Q: What does r2SCAN on r2SCAN+rVV10 geometries give for a vacuum-separated Hf0.5Zr0.5O2 (001) slab containing 6 cation layers and constructed from the monoclinic structure (space group P21/c) (Hf and Zr in alternate planes, 2×1 cell, bare, doped with 1 Y for Hf and 1 interstitial H per 53 Å² cell, dopants in the outermost cation layer at the face with the lower vacuum level before doping) (remark: the same calculation in r2SCAN+rVV10 missed its lab check)?
A: The E_seg (vs. film center, negative = favorable) is -1.673 eV per Y.

Task: estimate the one-shot HSE06 on r2SCAN+rVV10 orbitals and geometries result for a vacuum-separated HfO2 (-111) slab containing 6 cation layers and constructed from the monoclinic structure (space group P21/c) (unpassivated slab, 2×1 in-plane supercell, 2 Y in place of Hf and 1 missing O per 87 Å², dopants in the second cation plane) (remark: the same calculation in r2SCAN+rVV10 missed its lab check; includes a move of the O vacancy to the surface).
Answer: E_seg (vs. film center, negative = favorable) -0.242 eV per Y